| Crystal | Space group | System | observed | Method | Remark | Result |
|---|---|---|---|---|---|---|
| Cu2AlBSe4 | I-4 | (100) surface, 13.4 Å film | - | DFT (PBEsol) | - | EA 4.92 eV |
| tetragonal Hf2IrSi2 | P4/mbm, no. 127 | - | - | TPSS | - | density of states within about 0.4 eV of the Fermi energy 0.356 states/eV per atom |
| tetragonal Sc4HfRu(1 1 0) surface | P4/mmm, no. 123 | film thickness 6.8 Å | - | MS-B86bl | - | density of states within about 0.2 eV of the Fermi energy 1.404 states/eV per atom |
| monoclinic HfMo2CrN4 | Pm, no. 6 | neutral Hf vacancy (V_Hf) (site 2 of 2), 32 atoms per supercell | - | BEEF-vdW | - | density of states within about 0.4 eV of the Fermi energy 0.401 states/eV per atom; DOS spin polarization near EF 4.72 %; cell spin magnetic moment 0.385 μB; highest spin moment of any atom 2.508 μB |
| orthorhombic Cu2SnGeO6 | Pmm2, no. 25 | - | - | r2SCAN+rVV10 | - | density of states within about 0.4 eV of the Fermi energy 0.361 states/eV per atom |
| Bi2Te3-type In2Te3 | - | - | a = 4.27, c = 29.65 Å (tetradymite type, high-pressure phase) | r2SCAN+D3(BJ) | - | a 4.267 angstrom; unit-cell edge length c 29.35 angstrom |
| cubic In2Ge2O7 | - | Na at the Ge position (Na_Ge), substitution level 1/8 | - | r2SCAN meta-GGA | - | a 9.843 angstrom; average distance from the dopant site to its 6 nearest neighbors 2.250 angstrom; volume change per atom 3.240 % |
| monoclinic In2ZrSe3 | P21/m, no. 11 | two-dimensional structure, 1L | - | r2SCAN+rVV10 | - | VBM depth below vacuum 4.41 eV |
| tetragonal MnPd14Ag | P4/mmm, no. 123 | - | - | r2SCAN meta-GGA | - | a 5.535 angstrom; unit-cell edge length c 7.861 angstrom |
| orthorhombic MgAgLa4HgSn | Pmmm, no. 47 | - | - | PET-OMAD-S (machine-learned potential) | doubtful: it relaxed to a cell whose proportions differ from the given one's by over 8% | bulk modulus K 47 GPa |
| tetragonal Ti2WRh(1 1 0) surface | P4/mmm, no. 123 | film thickness 4.4 Å | - | r2SCAN+rVV10 | - | electron work function 4.20 eV |
| NpNi2Si2 | I4/mmm | neutral C interstitial, 40-atom cell | - | DFT-LDA | - | density of states within about 0.4 eV of the Fermi energy 1.648 states/eV per atom; cell spin magnetic moment 0.005 μB |
| CoSn2 | I4/mcm | Hf substituting for Co, 1 in 8 | - | r2SCAN meta-GGA | - | density of states within about 0.4 eV of the Fermi energy 0.555 states/eV per atom |
| cubic CuAuSn(1 1 0) surface | F-43m, no. 216 | film thickness 6.4 Å | - | r2SCAN meta-GGA | - | γ_surf 0.84 J m-2 |
| orthorhombic Zr2TiGeO8 | C222, no. 21 | vanadium at the Ti position, substitution level 1/4 | - | HSE06 hybrid DFT | - | computed HOMO-LUMO gap 3.434 eV; cell spin magnetic moment 1 μB; highest spin moment of any atom 0.823 μB |
| hexagonal Zr2SbP(11-20) surface | P63/mmc, no. 194 | film thickness 7.6 Å | - | BEEF-vdW | - | electron work function 4.23 eV |
| TaRu | - | (010) film, about 10 Å thick, with Co for the outermost Ru | - | DFT (PBEsol) | - | magnetic moment per atom 0.21 μ_B/atom |
| tetragonal Sc5CN4(1 0 0) surface | I4/m, no. 87 | film thickness 10.7 Å | - | r2SCAN meta-GGA | - | electron work function 3.77 eV |
| monoclinic Rh2Ga5 | C2/c, no. 15 | - | - | HISS | - | computed E_gap 0.00 eV |
| hexagonal In2AlAs3(10-10) surface | P63mc, no. 186 | film thickness 7.3 Å | - | DFT (PBEsol) | - | γ_surf 0.51 J m-2 |
| trigonal LuPdAs | P31m, no. 157 | Au at the Pd position (Au_Pd), substitution level 1/9 | - | HSE06 hybrid DFT | doubtful: it includes the strain energy of another functional's geometry | substitution energy E_sub 1.59 eV |
| kotulskite (PdTe) | - | (11-20) slab, film thickness 10.4 Å | - | DFT-LDA | - | electron work function 4.93 eV |
| Na3Bi | P-3c1 | Si substituting for Bi, 1 in 6 | - | HSE06 hybrid DFT | doubtful: differences from other cells or methods may come from unequal k-meshes, smearings or other settings | highest spin moment of any atom 0.207 μB |
| tetragonal TiNb(0 0 1) surface | P4/nmm, no. 129 | film thickness 19.3 Å | - | r2SCAN+rVV10 | - | electron work function 3.44 eV |